DFT results

* (001) Ti₆CO₂ surface (Pnnm), 13.3 Å film: r2SCAN work function 3.1 eV